{"compound": "Sc6AgC3", "space_group": "P21/m", "method": "r2SCAN", "V/N [A^3/atom]": 17.0}
{"compound": "Fe4ZnAl5", "space_group": "#47", "method": "r2SCAN", "V/N [A^3/atom]": 12.9}